DFT results

WC run on HfZr3O8 in Immm, neutral O vacancy (site 1 of 3), 24-atom cell, from the pure elements (remark: doubtful: it includes the strain energy of another functional's geometry) finished: defect formation energy = 6.94 eV
rSCAN run on SiGe in #12, point defect Cu_i⁰, -1% biaxial strain in the (11-20) plane (cubic {110}), 36-atom supercell, Si-rich conditions (remark: doubtful: it includes the strain energy of another functional's geometry) finished: defect formation energy = 1.84 eV